Relaxed structures from a DFT study of Fe on Si's site at the Si core of the basal 30° Shockley partial in SiC (P63mc)

They can include metastable forms and reference structures, such as a clean host or a free molecule. Learned potentials proposed many of the starting structures, and made any amorphous part.

The defect in the perfect supercell (C448FeSi447, charge +1, net moment 1 μB), relaxed in r2SCAN:
896
Lattice="18.6574 -20.1532 -1.5388 18.6574 20.1532 1.5388 0 0 12.3107" pbc="T T T"
Si 17.755 -17.637 0.024
C 17.77 -15.744 0.001
Si 15.988 -15.115 0.001
Si 21.327 -15.114 0.004
C 15.993 -13.23 0.001
C 21.323 -13.229 0
Si 14.214 -12.596 0.001
Si 19.547 -12.596 0.001
Si 24.878 -12.595 0.001
C 14.216 -10.703 0
C 19.546 -10.704 0
C 24.877 -10.702 0
Si 10.661 -10.078 0
Si 15.992 -10.077 0
Si 21.323 -10.077 0
Si 26.654 -10.078 0
C 10.661 -8.189 0
C 15.992 -8.19 0
C 21.323 -8.19 0
C 26.653 -8.189 0
Si 7.108 -7.559 0
Si 12.438 -7.558 0
Si 17.769 -7.558 0
Si 23.1 -7.558 0
Si 28.43 -7.559 0
C 7.107 -5.663 0
C 12.438 -5.664 0
C 17.769 -5.664 0
C 23.1 -5.664 0
C 28.43 -5.664 0
Si 5.332 -5.042 0
Si 10.662 -5.04 0
Si 15.992 -5.04 0
Si 21.322 -5.04 0
Si 26.652 -5.04 0
Si 31.982 -5.043 -0.001
C 5.33 -3.151 0
C 10.661 -3.151 0
C 15.992 -3.151 0
C 21.323 -3.151 0
C 26.654 -3.151 0
C 31.985 -3.151 -0.001
Si 3.559 -2.522 -0.001
Si 8.886 -2.52 0
Si 14.216 -2.52 0
Si 19.546 -2.52 0
Si 24.876 -2.52 0
Si 30.205 -2.521 -0.001
C 3.56 -0.625 -0.001
C 8.884 -0.625 0
C 14.215 -0.626 0
C 19.546 -0.626 0
C 24.877 -0.626 0
C 30.21 -0.626 -0.001
C 35.536 -0.633 -0.012
Si 5.343 0.001 0
Si 10.663 -0.001 0
Si 15.992 -0.002 0
Si 21.323 -0.002 0
Si 26.652 -0.001 0
C 18.656 -18.261 1.548
Si 20.438 -17.63 1.544
C 15.103 -15.739 1.54
C 20.435 -15.74 1.541
Si 18.659 -15.114 1.543
C 13.326 -13.227 1.539
C 18.657 -13.229 1.539
C 23.989 -13.227 1.54
Si 16.88 -12.595 1.54
Si 22.213 -12.595 1.54
C 11.55 -10.702 1.539
C 16.881 -10.703 1.539
C 22.211 -10.702 1.539
Si 13.326 -10.077 1.539
Si 18.657 -10.077 1.539
Si 23.989 -10.077 1.539
C 7.996 -8.189 1.539
C 13.327 -8.19 1.539
C 18.657 -8.19 1.539
C 23.988 -8.19 1.539
C 29.319 -8.189 1.539
Si 9.773 -7.558 1.539
Si 15.104 -7.558 1.539
Si 20.434 -7.558 1.539
Si 25.765 -7.558 1.539
C 9.772 -5.663 1.539
C 15.103 -5.664 1.539
C 20.434 -5.664 1.539
C 25.765 -5.664 1.539
C 31.096 -5.664 1.538
Si 7.997 -5.04 1.539
Si 13.327 -5.04 1.539
Si 18.657 -5.04 1.539
Si 23.988 -5.04 1.539
Si 29.317 -5.041 1.538
C 7.995 -3.151 1.539
C 13.326 -3.151 1.539
C 18.657 -3.151 1.539
C 23.988 -3.151 1.539
C 29.319 -3.151 1.538
Si 6.222 -2.521 1.54
Si 11.55 -2.52 1.539
Si 16.881 -2.52 1.539
Si 22.211 -2.52 1.539
Si 27.541 -2.52 1.538
Si 32.871 -2.524 1.537
C 0.893 -0.611 1.547
C 6.22 -0.625 1.54
C 11.55 -0.625 1.539
C 16.88 -0.626 1.539
C 22.211 -0.626 1.539
C 27.543 -0.625 1.538
C 32.881 -0.627 1.532
Si 2.691 0.015 1.53
Si 8 -0.001 1.54
Si 13.328 -0.002 1.539
Si 18.658 -0.002 1.539
Si 23.987 -0.002 1.539
Si 29.317 -0.001 1.538
C 2.674 1.892 1.543
C 7.997 1.888 1.54
C 13.327 1.887 1.539
C 18.657 1.887 1.539
C 23.988 1.887 1.539
C 29.319 1.887 1.538
C 34.645 1.89 1.542
Si 4.455 2.526 1.542
Si 9.776 2.519 1.539
Si 15.104 2.518 1.539
Si 20.434 2.518 1.539
Si 25.764 2.518 1.539
Si 31.092 2.52 1.539
C 4.445 4.415 1.54
C 9.774 4.413 1.539
C 15.104 4.413 1.539
C 20.434 4.413 1.539
C 25.765 4.413 1.539
C 31.095 4.413 1.539
Si 7.999 5.038 1.54
Si 13.328 5.036 1.539
Si 18.657 5.036 1.539
Si 23.987 5.037 1.539
Si 29.316 5.038 1.539
C 7.997 6.926 1.539
C 13.327 6.925 1.539
C 18.657 6.925 1.539
C 23.988 6.926 1.539
C 29.319 6.926 1.539
Si 11.55 7.556 1.539
Si 16.881 7.555 1.539
Si 22.211 7.555 1.539
Si 27.541 7.557 1.539
C 11.55 9.451 1.539
C 16.88 9.451 1.539
C 22.211 9.451 1.539
C 27.542 9.452 1.539
Si 13.326 10.074 1.539
Si 18.657 10.072 1.539
Si 23.988 10.074 1.539
C 13.326 11.964 1.539
C 18.657 11.963 1.539
C 23.988 11.965 1.539
Si 15.102 12.591 1.538
Si 20.436 12.589 1.539
C 15.104 14.489 1.538
C 20.435 14.487 1.539
Si 18.658 15.094 1.539
C 18.657 16.992 1.538
Si 16.881 17.608 1.538
Fe 18.657 20.138 1.539
Si 34.651 0.014 1.557
Si 17.764 -17.627 3.086
C 17.768 -15.738 3.08
Si 15.99 -15.111 3.08
Si 21.326 -15.113 3.08
C 15.992 -13.227 3.078
C 21.323 -13.228 3.078
Si 14.214 -12.594 3.078
Si 19.547 -12.595 3.079
Si 24.878 -12.595 3.078
C 14.215 -10.702 3.078
C 19.546 -10.703 3.078
C 24.877 -10.702 3.078
Si 10.661 -10.078 3.078
Si 15.992 -10.077 3.078
Si 21.323 -10.077 3.078
Si 26.654 -10.078 3.078
C 10.661 -8.189 3.078
C 15.992 -8.19 3.078
C 21.323 -8.19 3.078
C 26.653 -8.189 3.078
Si 7.108 -7.559 3.078
Si 12.438 -7.558 3.078
Si 17.769 -7.558 3.078
Si 23.1 -7.558 3.078
Si 28.43 -7.559 3.078
C 7.107 -5.663 3.078
C 12.438 -5.664 3.078
C 17.769 -5.664 3.078
C 23.1 -5.664 3.078
C 28.43 -5.664 3.077
Si 5.332 -5.041 3.078
Si 10.662 -5.04 3.078
Si 15.992 -5.04 3.078
Si 21.323 -5.04 3.078
Si 26.652 -5.04 3.077
Si 31.982 -5.042 3.077
C 10.661 -3.151 3.078
C 15.992 -3.151 3.078
C 21.323 -3.151 3.078
C 26.654 -3.151 3.077
C 31.985 -3.151 3.076
C 5.329 -3.15 3.077
Si 3.555 -2.521 3.079
Si 8.886 -2.52 3.078
Si 14.215 -2.52 3.078
Si 19.546 -2.52 3.078
Si 24.876 -2.52 3.077
Si 30.206 -2.521 3.076
C 3.55 -0.625 3.078
C 8.884 -0.625 3.078
C 14.215 -0.626 3.078
C 19.546 -0.626 3.078
C 24.877 -0.626 3.077
C 30.211 -0.626 3.075
C 35.533 -0.625 3.082
Si 5.337 0.002 3.077
Si 10.663 -0.001 3.078
Si 15.992 -0.002 3.078
Si 21.323 -0.002 3.078
Si 26.652 -0.001 3.077
Si 31.983 0.001 3.079
Si 37.294 0.015 3.094
C 5.333 1.888 3.079
C 10.662 1.887 3.078
C 15.992 1.887 3.078
C 21.323 1.887 3.078
C 26.653 1.887 3.077
C 31.983 1.887 3.078
Si 7.113 2.52 3.079
Si 12.44 2.518 3.078
Si 17.769 2.518 3.078
Si 23.099 2.518 3.078
Si 28.428 2.519 3.077
Si 33.752 2.524 3.084
C 7.109 4.414 3.078
C 12.438 4.413 3.078
C 17.769 4.413 3.078
C 23.1 4.413 3.078
C 28.43 4.413 3.078
Si 5.334 5.04 3.08
Si 10.663 5.037 3.078
Si 15.992 5.036 3.078
Si 21.322 5.036 3.078
Si 26.652 5.037 3.078
Si 31.981 5.04 3.078
C 10.662 6.926 3.078
C 15.992 6.925 3.078
C 21.323 6.926 3.078
C 26.653 6.926 3.078
Si 8.886 7.557 3.078
Si 14.215 7.555 3.078
Si 19.546 7.555 3.078
Si 24.876 7.556 3.078
Si 30.206 7.558 3.078
C 8.885 9.451 3.078
C 14.215 9.451 3.078
C 19.546 9.451 3.078
C 24.876 9.452 3.078
Si 10.661 10.075 3.078
Si 15.992 10.072 3.078
Si 21.323 10.072 3.078
Si 26.653 10.075 3.078
C 15.992 11.963 3.078
C 21.323 11.964 3.078
Si 12.437 12.593 3.077
Si 17.768 12.589 3.078
Si 23.1 12.593 3.078
C 17.768 14.487 3.078
C 23.098 14.492 3.078
Si 15.991 15.106 3.078
Si 21.323 15.109 3.078
C 15.993 17.001 3.078
C 21.321 17.008 3.076
Si 19.543 17.617 3.072
C 18.657 -18.265 4.618
Si 20.435 -17.631 4.618
C 15.103 -15.739 4.617
C 20.434 -15.74 4.618
Si 18.658 -15.111 4.618
C 13.326 -13.227 4.617
C 18.657 -13.227 4.618
C 23.988 -13.227 4.617
Si 16.88 -12.594 4.617
Si 22.213 -12.595 4.617
C 11.55 -10.702 4.617
C 16.88 -10.702 4.617
C 22.211 -10.702 4.617
Si 13.326 -10.077 4.617
Si 18.657 -10.077 4.617
Si 23.988 -10.077 4.617
C 7.996 -8.189 4.617
C 13.327 -8.189 4.617
C 18.658 -8.19 4.617
C 23.988 -8.189 4.617
C 29.319 -8.189 4.616
Si 9.773 -7.558 4.617
Si 15.104 -7.558 4.617
Si 20.434 -7.558 4.617
Si 25.765 -7.558 4.617
C 9.772 -5.663 4.617
C 15.103 -5.664 4.617
C 20.434 -5.664 4.617
C 25.765 -5.664 4.616
C 31.096 -5.663 4.616
Si 7.997 -5.04 4.617
Si 13.327 -5.04 4.617
Si 18.657 -5.04 4.617
Si 23.988 -5.04 4.616
Si 29.317 -5.041 4.616
C 7.995 -3.151 4.617
C 13.326 -3.151 4.617
C 18.657 -3.151 4.617
C 23.988 -3.151 4.616
C 29.319 -3.151 4.615
Si 6.22 -2.521 4.617
Si 11.55 -2.52 4.617
Si 16.881 -2.52 4.617
Si 22.211 -2.52 4.616
Si 27.541 -2.52 4.616
Si 32.87 -2.521 4.616
C 0.889 -0.625 4.615
C 6.216 -0.625 4.617
C 11.549 -0.625 4.617
C 16.881 -0.626 4.617
C 22.212 -0.626 4.616
C 27.543 -0.626 4.615
C 32.871 -0.625 4.616
Si 2.667 0.003 4.618
Si 7.998 -0.001 4.617
Si 13.327 -0.002 4.617
Si 18.658 -0.002 4.617
Si 23.988 -0.002 4.616
Si 29.317 -0.001 4.615
Si 34.641 0.001 4.622
C 2.666 1.888 4.618
C 7.996 1.887 4.617
C 13.327 1.887 4.617
C 18.657 1.887 4.617
C 23.988 1.887 4.616
C 29.318 1.887 4.616
C 34.648 1.889 4.618
Si 4.446 2.521 4.618
Si 9.775 2.519 4.617
Si 15.104 2.518 4.617
Si 20.434 2.518 4.616
Si 25.764 2.518 4.616
Si 31.091 2.52 4.617
C 4.443 4.414 4.617
C 9.773 4.413 4.617
C 15.104 4.413 4.617
C 20.434 4.413 4.616
C 25.765 4.413 4.616
C 31.095 4.413 4.617
Si 7.998 5.038 4.617
Si 13.327 5.036 4.617
Si 18.657 5.036 4.617
Si 23.987 5.037 4.616
Si 29.316 5.038 4.617
C 7.996 6.926 4.617
C 13.327 6.926 4.617
C 18.657 6.925 4.617
C 23.988 6.926 4.616
C 29.319 6.926 4.617
Si 11.55 7.556 4.617
Si 16.881 7.555 4.617
Si 22.211 7.555 4.617
Si 27.541 7.557 4.617
C 11.55 9.451 4.617
C 16.881 9.451 4.616
C 22.211 9.451 4.617
C 27.542 9.452 4.617
Si 13.326 10.074 4.617
Si 18.658 10.072 4.617
Si 23.988 10.074 4.616
C 13.327 11.964 4.616
C 18.658 11.963 4.617
C 23.988 11.965 4.616
Si 15.103 12.592 4.616
Si 20.434 12.592 4.617
C 15.103 14.489 4.616
C 20.434 14.491 4.616
Si 18.658 15.108 4.615
C 18.657 17.008 4.614
Si 16.877 17.631 4.619
Si 17.764 -17.627 6.151
C 17.768 -15.738 6.156
Si 15.99 -15.111 6.155
Si 21.326 -15.114 6.155
C 15.992 -13.227 6.156
C 21.323 -13.228 6.156
Si 14.214 -12.594 6.156
Si 19.546 -12.596 6.157
Si 24.878 -12.595 6.156
C 14.215 -10.702 6.156
C 19.546 -10.703 6.157
C 24.877 -10.702 6.156
Si 10.661 -10.078 6.156
Si 15.992 -10.077 6.156
Si 21.323 -10.077 6.156
Si 26.654 -10.078 6.155
C 10.661 -8.189 6.156
C 15.992 -8.19 6.156
C 21.323 -8.19 6.156
C 26.653 -8.189 6.155
Si 7.108 -7.559 6.155
Si 12.438 -7.558 6.156
Si 17.769 -7.558 6.156
Si 23.1 -7.558 6.155
Si 28.43 -7.559 6.155
C 7.107 -5.663 6.155
C 12.438 -5.664 6.156
C 17.769 -5.664 6.156
C 23.1 -5.664 6.155
C 28.431 -5.663 6.155
Si 5.332 -5.041 6.155
Si 10.662 -5.04 6.156
Si 15.992 -5.04 6.156
Si 21.323 -5.04 6.155
Si 26.653 -5.04 6.155
Si 31.982 -5.042 6.155
C 5.329 -3.151 6.155
C 10.66 -3.151 6.156
C 15.992 -3.151 6.156
C 21.323 -3.151 6.155
C 26.654 -3.151 6.155
C 31.984 -3.151 6.154
Si 3.555 -2.521 6.155
Si 8.885 -2.52 6.156
Si 14.215 -2.52 6.156
Si 19.546 -2.52 6.155
Si 24.876 -2.52 6.155
Si 30.205 -2.521 6.155
C 3.551 -0.625 6.156
C 8.882 -0.625 6.156
C 14.215 -0.626 6.156
C 19.546 -0.626 6.155
C 24.877 -0.626 6.155
C 30.206 -0.625 6.154
C 35.536 -0.625 6.153
Si 5.331 0 6.156
Si 10.662 -0.002 6.156
Si 15.992 -0.002 6.156
Si 21.323 -0.002 6.155
Si 26.653 -0.001 6.155
Si 31.978 0 6.154
Si 37.307 0.003 6.155
C 5.33 1.887 6.156
C 10.661 1.887 6.156
C 15.992 1.887 6.155
C 21.323 1.887 6.155
C 26.653 1.887 6.155
C 31.983 1.888 6.155
Si 7.11 2.52 6.156
Si 12.44 2.518 6.156
Si 17.769 2.518 6.155
Si 23.099 2.518 6.155
Si 28.428 2.519 6.155
Si 33.755 2.523 6.155
C 7.108 4.413 6.156
C 12.438 4.413 6.156
C 17.769 4.413 6.155
C 23.1 4.413 6.155
C 28.43 4.413 6.155
Si 5.333 5.039 6.156
Si 10.663 5.037 6.156
Si 15.992 5.036 6.155
Si 21.322 5.036 6.155
Si 26.652 5.037 6.155
Si 31.981 5.04 6.156
C 10.662 6.926 6.156
C 15.992 6.926 6.155
C 21.323 6.926 6.155
C 26.653 6.926 6.155
Si 8.886 7.557 6.156
Si 14.216 7.556 6.155
Si 19.546 7.555 6.155
Si 24.876 7.556 6.155
Si 30.206 7.558 6.156
C 8.885 9.451 6.156
C 14.215 9.451 6.155
C 19.546 9.451 6.155
C 24.877 9.452 6.155
Si 10.662 10.075 6.155
Si 15.992 10.073 6.155
Si 21.323 10.073 6.155
Si 26.653 10.075 6.155
C 15.992 11.965 6.155
C 21.323 11.964 6.155
Si 12.438 12.594 6.155
Si 17.769 12.592 6.155
Si 23.1 12.593 6.155
C 17.769 14.492 6.154
C 23.099 14.49 6.155
Si 15.991 15.111 6.155
Si 21.324 15.111 6.156
C 15.992 17.002 6.154
C 21.322 17.003 6.155
Si 19.548 17.631 6.156
C 18.657 -18.263 7.691
Si 20.438 -17.631 7.691
C 15.103 -15.739 7.694
C 20.435 -15.742 7.695
Si 18.66 -15.117 7.694
C 13.327 -13.227 7.695
C 18.657 -13.231 7.697
C 23.989 -13.227 7.695
Si 16.88 -12.596 7.695
Si 22.213 -12.595 7.695
C 11.55 -10.702 7.694
C 16.881 -10.703 7.695
C 22.211 -10.703 7.695
Si 13.326 -10.078 7.695
Si 18.657 -10.077 7.695
Si 23.989 -10.077 7.694
C 7.996 -8.189 7.694
C 13.327 -8.19 7.695
C 18.657 -8.19 7.695
C 23.988 -8.19 7.694
C 29.319 -8.189 7.694
Si 9.773 -7.558 7.694
Si 15.104 -7.558 7.695
Si 20.434 -7.558 7.694
Si 25.765 -7.558 7.694
C 9.772 -5.663 7.694
C 15.103 -5.664 7.694
C 20.434 -5.664 7.694
C 25.765 -5.664 7.694
C 31.096 -5.663 7.694
Si 7.997 -5.04 7.694
Si 13.327 -5.04 7.694
Si 18.657 -5.04 7.694
Si 23.988 -5.04 7.694
Si 29.317 -5.041 7.694
C 7.995 -3.151 7.695
C 13.326 -3.151 7.694
C 18.657 -3.152 7.694
C 23.988 -3.151 7.694
C 29.319 -3.151 7.694
Si 6.22 -2.521 7.694
Si 11.55 -2.52 7.694
Si 16.881 -2.52 7.694
Si 22.211 -2.52 7.694
Si 27.541 -2.52 7.694
Si 32.869 -2.522 7.693
C 0.887 -0.626 7.695
C 6.214 -0.625 7.696
C 11.549 -0.625 7.694
C 16.881 -0.626 7.694
C 22.212 -0.626 7.694
C 27.542 -0.626 7.694
C 32.87 -0.625 7.691
Si 2.665 0.001 7.694
Si 7.997 -0.001 7.695
Si 13.328 -0.002 7.694
Si 18.658 -0.002 7.694
Si 23.988 -0.002 7.694
Si 29.316 -0.001 7.693
Si 34.64 0.001 7.685
C 2.665 1.887 7.695
C 7.996 1.887 7.694
C 13.327 1.887 7.694
C 18.657 1.887 7.694
C 23.988 1.887 7.694
C 29.318 1.887 7.694
C 34.648 1.889 7.693
Si 4.445 2.521 7.694
Si 9.775 2.519 7.694
Si 15.104 2.518 7.694
Si 20.434 2.518 7.694
Si 25.764 2.518 7.694
Si 31.091 2.52 7.693
C 4.443 4.413 7.695
C 9.773 4.413 7.694
C 15.104 4.413 7.694
C 20.434 4.413 7.694
C 25.765 4.413 7.694
C 31.095 4.413 7.694
Si 7.998 5.038 7.694
Si 13.328 5.036 7.694
Si 18.657 5.036 7.694
Si 23.987 5.037 7.694
Si 29.316 5.038 7.694
C 7.996 6.926 7.694
C 13.327 6.926 7.694
C 18.657 6.925 7.694
C 23.988 6.926 7.694
C 29.319 6.926 7.694
Si 11.55 7.556 7.694
Si 16.881 7.555 7.694
Si 22.211 7.556 7.694
Si 27.541 7.557 7.694
C 11.55 9.451 7.694
C 16.881 9.451 7.694
C 22.211 9.452 7.694
C 27.542 9.452 7.694
Si 13.327 10.074 7.694
Si 18.657 10.073 7.694
Si 23.988 10.074 7.694
C 13.327 11.964 7.694
C 18.657 11.964 7.694
C 23.988 11.964 7.694
Si 15.103 12.593 7.694
Si 20.434 12.593 7.694
C 15.104 14.49 7.693
C 20.434 14.49 7.694
Si 18.658 15.111 7.693
C 18.657 17.003 7.693
Si 16.879 17.631 7.693
Si 17.759 -17.646 9.218
C 17.772 -15.751 9.24
Si 15.989 -15.117 9.235
Si 21.326 -15.115 9.232
C 15.994 -13.231 9.234
C 21.323 -13.23 9.235
Si 14.214 -12.596 9.233
Si 19.546 -12.596 9.234
Si 24.878 -12.595 9.233
C 14.216 -10.703 9.233
C 19.546 -10.704 9.234
C 24.877 -10.702 9.233
Si 10.661 -10.078 9.233
Si 15.992 -10.078 9.233
Si 21.323 -10.077 9.234
Si 26.654 -10.078 9.233
C 10.661 -8.189 9.233
C 15.992 -8.19 9.233
C 21.323 -8.19 9.233
C 26.653 -8.189 9.233
Si 7.108 -7.559 9.233
Si 12.438 -7.558 9.233
Si 17.769 -7.558 9.233
Si 23.1 -7.558 9.233
Si 28.43 -7.559 9.233
C 7.107 -5.663 9.233
C 12.438 -5.664 9.233
C 17.769 -5.664 9.233
C 23.1 -5.664 9.233
C 28.43 -5.664 9.233
Si 5.332 -5.042 9.232
Si 10.662 -5.04 9.233
Si 15.992 -5.04 9.233
Si 21.322 -5.04 9.233
Si 26.652 -5.04 9.233
Si 31.982 -5.042 9.232
C 5.329 -3.15 9.234
C 10.661 -3.151 9.233
C 15.992 -3.151 9.233
C 21.323 -3.151 9.233
C 26.654 -3.151 9.233
C 31.985 -3.151 9.232
Si 3.554 -2.524 9.232
Si 8.886 -2.52 9.233
Si 14.216 -2.52 9.233
Si 19.546 -2.52 9.233
Si 24.876 -2.52 9.233
Si 30.205 -2.521 9.233
C 3.544 -0.626 9.237
C 8.884 -0.625 9.233
C 14.215 -0.626 9.233
C 19.546 -0.626 9.233
C 24.877 -0.626 9.233
C 30.209 -0.626 9.233
C 35.532 -0.625 9.223
Si 5.333 0.001 9.236
Si 10.663 -0.001 9.233
Si 15.992 -0.002 9.233
Si 21.323 -0.002 9.233
Si 26.652 -0.001 9.233
Si 31.981 0.001 9.228
Si 37.294 0.014 9.216
C 5.332 1.887 9.233
C 10.662 1.887 9.233
C 15.992 1.887 9.233
C 21.323 1.887 9.233
C 26.653 1.887 9.233
C 31.983 1.888 9.232
Si 7.112 2.52 9.233
Si 12.44 2.518 9.233
Si 17.769 2.518 9.233
Si 23.099 2.518 9.233
Si 28.428 2.519 9.233
Si 33.753 2.525 9.227
C 7.108 4.413 9.233
C 12.438 4.413 9.233
C 17.769 4.413 9.233
C 23.1 4.413 9.233
C 28.43 4.413 9.233
Si 5.334 5.04 9.232
Si 10.663 5.037 9.233
Si 15.992 5.036 9.233
Si 21.322 5.036 9.233
Si 26.652 5.037 9.233
Si 31.981 5.04 9.233
C 10.662 6.926 9.233
C 15.992 6.925 9.233
C 21.323 6.926 9.233
C 26.653 6.926 9.233
Si 8.886 7.557 9.233
Si 14.216 7.556 9.233
Si 19.546 7.555 9.233
Si 24.876 7.556 9.233
Si 30.206 7.558 9.233
C 8.885 9.451 9.233
C 14.215 9.451 9.233
C 19.546 9.451 9.233
C 24.877 9.452 9.233
Si 10.662 10.075 9.233
Si 15.992 10.073 9.233
Si 21.323 10.073 9.233
Si 26.653 10.075 9.233
C 15.992 11.964 9.233
C 21.323 11.964 9.233
Si 12.438 12.594 9.233
Si 17.769 12.592 9.232
Si 23.1 12.593 9.233
C 17.769 14.49 9.232
C 23.099 14.49 9.233
Si 15.991 15.11 9.232
Si 21.324 15.11 9.232
C 15.992 17.002 9.232
C 21.322 17.002 9.233
Si 19.547 17.63 9.231
Si 34.643 0.013 10.746
C 18.665 -18.279 10.786
Si 20.462 -17.637 10.773
C 15.103 -15.742 10.773
C 20.434 -15.744 10.774
Si 18.659 -15.116 10.775
C 13.327 -13.228 10.772
C 18.658 -13.232 10.773
C 23.989 -13.227 10.772
Si 16.881 -12.596 10.773
Si 22.213 -12.595 10.773
C 11.55 -10.702 10.772
C 16.881 -10.704 10.772
C 22.211 -10.703 10.772
Si 13.327 -10.078 10.772
Si 18.657 -10.078 10.772
Si 23.989 -10.077 10.772
C 7.996 -8.189 10.772
C 13.327 -8.19 10.772
C 18.657 -8.191 10.772
C 23.988 -8.19 10.772
C 29.319 -8.189 10.772
Si 9.773 -7.558 10.772
Si 15.104 -7.558 10.772
Si 20.434 -7.558 10.772
Si 25.765 -7.558 10.772
C 9.772 -5.664 10.772
C 15.103 -5.664 10.772
C 20.434 -5.664 10.772
C 25.765 -5.664 10.772
C 31.096 -5.664 10.771
Si 7.997 -5.041 10.772
Si 13.327 -5.04 10.772
Si 18.657 -5.04 10.772
Si 23.988 -5.04 10.772
Si 29.317 -5.041 10.771
C 7.995 -3.151 10.772
C 13.326 -3.151 10.772
C 18.657 -3.151 10.772
C 23.988 -3.151 10.772
C 29.319 -3.151 10.771
Si 6.222 -2.521 10.771
Si 11.551 -2.52 10.772
Si 16.881 -2.52 10.772
Si 22.211 -2.52 10.772
Si 27.54 -2.52 10.771
Si 32.869 -2.524 10.771
C 0.879 -0.633 10.764
C 6.22 -0.625 10.771
C 11.55 -0.625 10.772
C 16.881 -0.626 10.772
C 22.211 -0.626 10.772
C 27.543 -0.625 10.772
C 32.875 -0.627 10.772
Si 2.681 0.014 10.785
Si 8 -0.001 10.771
Si 13.328 -0.002 10.772
Si 18.658 -0.002 10.772
Si 23.988 -0.002 10.772
Si 29.317 -0.001 10.771
C 2.671 1.89 10.77
C 7.997 1.887 10.772
C 13.327 1.887 10.772
C 18.657 1.887 10.772
C 23.988 1.887 10.772
C 29.319 1.887 10.772
C 34.646 1.89 10.769
Si 4.453 2.524 10.771
Si 9.776 2.519 10.772
Si 15.104 2.518 10.772
Si 20.434 2.518 10.772
Si 25.764 2.518 10.772
Si 31.092 2.52 10.771
C 4.444 4.414 10.773
C 9.773 4.413 10.772
C 15.104 4.413 10.772
C 20.434 4.413 10.772
C 25.765 4.413 10.772
C 31.095 4.413 10.772
Si 7.999 5.038 10.772
Si 13.328 5.036 10.772
Si 18.657 5.036 10.772
Si 23.987 5.037 10.772
Si 29.316 5.038 10.772
C 7.997 6.926 10.772
C 13.327 6.926 10.772
C 18.657 6.925 10.772
C 23.988 6.926 10.772
C 29.319 6.926 10.772
Si 11.55 7.556 10.772
Si 16.881 7.555 10.772
Si 22.211 7.555 10.772
Si 27.541 7.557 10.772
C 11.55 9.451 10.772
C 16.881 9.451 10.772
C 22.211 9.451 10.771
C 27.542 9.452 10.772
Si 13.326 10.074 10.772
Si 18.657 10.072 10.771
Si 23.988 10.074 10.772
C 13.327 11.964 10.771
C 18.657 11.963 10.771
C 23.988 11.964 10.772
Si 15.103 12.592 10.771
Si 20.435 12.591 10.771
C 15.103 14.49 10.771
C 20.434 14.489 10.772
Si 18.657 15.106 10.77
C 18.655 17.003 10.771
Si 16.877 17.63 10.767
Si 31.982 0.001 12.309
C 5.333 1.888 12.311
C 10.662 1.887 12.311
C 15.992 1.887 12.311
C 21.323 1.887 12.311
C 26.653 1.887 12.31
C 31.984 1.887 12.31
Si 7.114 2.521 12.311
Si 12.44 2.518 12.311
Si 17.769 2.518 12.311
Si 23.099 2.518 12.31
Si 28.428 2.519 12.31
Si 33.754 2.522 12.311
C 7.109 4.414 12.311
C 12.438 4.413 12.311
C 17.769 4.413 12.311
C 23.1 4.413 12.311
C 28.43 4.413 12.311
Si 5.335 5.041 12.311
Si 10.663 5.037 12.311
Si 15.992 5.036 12.311
Si 21.322 5.036 12.311
Si 26.652 5.037 12.311
Si 31.98 5.039 12.311
C 10.662 6.926 12.311
C 15.992 6.925 12.311
C 21.323 6.926 12.311
C 26.653 6.926 12.311
Si 8.886 7.557 12.311
Si 14.215 7.555 12.311
Si 19.546 7.555 12.31
Si 24.876 7.556 12.311
Si 30.206 7.557 12.311
C 8.885 9.451 12.311
C 14.215 9.451 12.311
C 19.546 9.451 12.31
C 24.876 9.452 12.311
Si 10.661 10.075 12.311
Si 15.992 10.072 12.31
Si 21.323 10.072 12.31
Si 26.653 10.075 12.311
C 15.992 11.963 12.31
C 21.323 11.963 12.31
Si 12.437 12.593 12.31
Si 17.768 12.589 12.309
Si 23.1 12.592 12.31
C 17.768 14.487 12.309
C 23.1 14.49 12.311
Si 15.99 15.106 12.309
Si 21.324 15.106 12.31
C 15.992 17.003 12.308
C 21.323 17.002 12.312
Si 19.545 17.608 12.311
